[r2SCAN+rVV10+SOC] tetragonal Co2Ni3Si10 in I4/mmm: density of states within about 0.4 eV of the Fermi energy = 0.153 states/eV per atom